Computed values

- Mo (Im-3m), step along [1-11] on the (110) surface, unreconstructed, one layer high, from the vicinal (5 4 -1) surface with terraces 11.5 Å wide, for the Mo atom with 8 neighbours within 3.25 Å: PBEsol outward displacement from the bulk site (normal to the vicinal surface) -0.19 Å, mean change in its bond lengths from the bulk -2.9 %, centre of its occupied d states (relative to the Fermi level) -2.19 eV